When an O atom (bonded to 1 In, 1 Ga and 1 Zn; 2.92 Å from the defect) at an O vacancy (charge +2; the missing O was bonded to 2 In, 1 Ga and 1 Zn; nearest metals Zn at 2.2 Å, In at 2.5 Å, In at 2.6 Å, Ga at 3.0 Å and Ga at 3.3 Å) in amorphous InGaZnO4 of low density (5.53 g/cm³) is calculated with LAK on r2SCAN geometries (remark: such values missed their lab check; a learned potential made the glass; includes a lasting rearrangement of the glass), the C_Q (e²qQ/h) of ¹⁷O is 5.11 MHz.